Formula  System  Functional  Remark  Result
bare Co(0001)  surface Co atom (bonded to 9 Co, and to 2 Si of the adsorbate; 0.1 Å above the adsorbate-free surface's top heavy atom) beside reacted Si2Cl6 (split into Cl3Si2 (on Co) and 3 × Cl (on Co)), coverage 1.19 per nm²  r2SCAN ΔSCF on r2SCAN+rVV10 geometries  its lab check passed, but had no case like this; other products may be lower; about the mean of a spin-split line  cobalt 2p3/2 core-electron binding energy shift (ΔCEBE) from the same level in the substrate -0.03 eV; initial-state component of the Co 2p3/2 binding energy shift with respect to the substrate line -0.14 eV; final-state term of ΔEB(Co 2p3/2) relative to the substrate peak 0.11 eV
bare CoSi2(111), ending in a Si-Co-Si trilayer  surface Co atom (bonded to 7 Si, and to Si of the adsorbate; 0.4 Å below the adsorbate-free surface's top heavy atom) beside reacted SiF4 (split into F3Si (on Co) and F (on Si)), coverage 0.91 per nm²  r2SCAN ΔSCF on r2SCAN+rVV10 geometries  its lab check passed, but had no case like this; other products may be lower  cobalt 2p3/2 core-electron binding energy shift (ΔCEBE) from the same level in the substrate 0.14 eV; initial-state component of the Co 2p3/2 binding energy shift with respect to the substrate line 0.22 eV; final-state term of ΔEB(Co 2p3/2) relative to the substrate peak -0.08 eV
dried a-SiO2 with strained, exposed Si atoms and 1.4 free OH groups per nm²  Co atom (in C7H5CoO2; bonded to 7 C, and to Si of the surface) of reacted CoCp(CO)2 (inserted into a surface Si-O bond), surface coverage 0.69 nm⁻²  HSE06 ΔSCF on r2SCAN+rVV10 geometries  not checked against measurements; one small patch, and a learned potential made the glass; the surface is metastable, as it has a lower form; other products may be lower; less sure for a transition metal in a compound  core-level Co 2p3/2 binding-energy shift (relative to Co bonded to 7 C in gaseous CoCp(CO)2) 0.74 eV
bare RuAl(110)  Co atom (in C2CoNO3; bonded to 2 C and N, and to 2 Al of the surface) of reacted Co(CO)3(NO) (split into C2CoNO3 (on Al and Ru) and CO (on Ru)), coverage 1.00 per nm²  RPBE ΔSCF on r2SCAN+rVV10 geometries  not checked against measurements; other products may be lower; less sure for a transition metal in a compound  EB(Co 2p3/2) + φ(adsorbate-free surface) − EB(Co 2p3/2 of gaseous Co(CO)3(NO), site bonded to N and 3 C) -4.25 eV
H/Si(100)-(2×1) (1 ML, one H per dimer atom)  Co atom (in C3CoNO4; bonded to 3 C and N) of reacted Co(CO)3(NO) (inserted into a surface Si-Si bond), surface coverage 0.85 nm⁻²  HSE06 ΔSCF on r2SCAN+rVV10 geometries  not checked against measurements; other products may be lower; less sure, as electrons probably drifted into a level that the hole pulls down; less sure for a transition metal in a compound  Co 2p3/2 CLS (ref. Co bonded to N and 3 C in Co(CO)3(NO) gas) -2.04 eV
pristine ruthenium (0001) substrate  Co atom (in C6H5CoO; bonded to 6 C, and to 3 Ru of the surface) of reacted CoCp(CO)2 (split into C6H5CoO (on Ru) and CO (on Ru)), surface coverage 0.99 nm⁻²  RPBE ΔSCF on r2SCAN+rVV10 geometries  not checked against measurements; other products may be lower; less sure for a transition metal in a compound  core-level Co 2p3/2 binding-energy shift (relative to Co bonded to 7 C in gaseous CoCp(CO)2, after adding the adsorbate-free surface's work function) -2.69 eV
clean C54-TiSi2(001) slab  Co atom (in C5H5Co; bonded to 5 C, and to 2 Si and 2 Ti of the surface) of reacted CoCp(CO)2 (split into C5H5Co (on Si and Ti), CO (on Ti) and CO (on Si and Ti)), surface coverage 0.64 nm⁻²  PBEsol ΔSCF on r2SCAN+rVV10 geometries  not checked against measurements; the thin slab distorts; the surface is metastable, as it has a lower form; other products may be lower; less sure for a transition metal in a compound  core-level Co 2p3/2 binding-energy shift (relative to Co bonded to 7 C in gaseous CoCp(CO)2, after adding the adsorbate-free surface's work function) -4.01 eV
clean (110)-oriented NiAl surface  Co atom (bonded to 3 C and N, and to Al of the surface) of intact adsorbed Co(CO)3(NO), surface coverage 1.08 nm⁻²  r2SCAN ΔSCF on r2SCAN+rVV10 geometries  not checked against measurements; less sure for a transition metal in a compound  EB(Co 2p3/2) + φ(adsorbate-free surface) − EB(Co 2p3/2 of gaseous Co(CO)3(NO), site bonded to N and 3 C) -3.26 eV; initial-state part of the Co 2p3/2 shift (relative to Co bonded to N and 3 C in gaseous Co(CO)3(NO), after adding the adsorbate-free surface's work function) -0.55 eV; final-state (screening) part of the Co 2p3/2 shift (relative to Co bonded to N and 3 C in gaseous Co(CO)3(NO), after adding the adsorbate-free surface's work function) -2.71 eV
pristine rhodium (111) substrate  Co atom (in C10H10Co2O4; bonded to 4 C and H, and to 2 Rh of the surface) of reacted dicobalt hexacarbonyl tert-butylacetylene (split into C10H10Co2O4 (on Rh) and 2 × CO (on Rh)), surface coverage 1.01 nm⁻²  RPBE ΔSCF on r2SCAN+rVV10 geometries  not checked against measurements; other products may be lower; less sure for a transition metal in a compound  core-level Co 2p3/2 binding-energy shift (relative to Co bonded to 5 C and Co in gaseous CCTBA, after adding the adsorbate-free surface's work function) -2.86 eV